{"formula": "Pd(001) surface", "case": "9.8 Å thick film", "xc": "PBE", "γ_surf [J m⁻²]": 1.55, "experiment": "Pd (fcc, Fm-3m): mean surface energy 2.1 J/m²"}
{"formula": "CoFeNi(100) surface", "sg": "No. 107", "case": "5.0 Å thick film", "xc": "PBE", "γ_surf [J m⁻²]": 2.36}
{"formula": "CNTi2(10-10) surface", "sg": "No. 164", "case": "10.4 Å thick film", "xc": "AM05", "remark": "doubtful: it includes the strain energy of another functional's geometry", "γ_surf [J m⁻²]": 2.71}
{"formula": "CoMo2S4(001) surface", "sg": "No. 12", "case": "5.4 Å thick film", "xc": "PBE", "γ_surf [J m⁻²]": 1.59}